Computed values

Crystal & Case & Theory & Remark & ¹⁷O quadrupolar coupling constant C_Q [MHz] \\
\hline
InGaZnO$_{4}$ in the amorphous state & O atom (bonded to 1 In and 3 Zn; 3.22 Å from the defect) at interstitial H (charge +1; as a hydroxyl; nearest metals Ga at 2.5 Å, Zn at 2.5 Å, Zn at 2.7 Å, Ga at 2.7 Å and Ga at 2.8 Å) & HSE06 on r²SCAN geometries & such values missed their lab check; a learned potential made the glass; includes a lasting rearrangement of the glass & -2.82 \\